First-principles data

We ran rev-vdW-DF2 on HCHO* → HCO* + H* on Ir(111) at a MeCp precoverage of 1.9 nm⁻² (slab cell with a surface area of 1.61 nm²) (remark: the saddle is mainly another motion than the bond's breaking) and found that its stretched C-H bond length in the TS geometry (bond breaking) is 1.18 Å, its imaginary frequency of the transition state (magnitude, rigid slab) is 153 cm-1, its net QTAIM charge on the adsorbate in the transition state is -0.51 e and its zero-point vibrational energy correction to the forward reaction barrier is -0.07 eV.
When one Na atom on free-standing monolayer 1H-WSe2 with a vacancy of one W and three of its Se neighbours (cut from the upper face) (where it lands from above) is calculated with r2SCAN+rVV10, the net atomic charge of Na from Bader analysis is 0.87 e, the atomic moment of sodium by Hirshfeld analysis is 0.01 μB, the total spin moment of the cell is 1 μB, the closest Na–Se distance is 3.04 Å and the closest Na–W distance is 3.27 Å.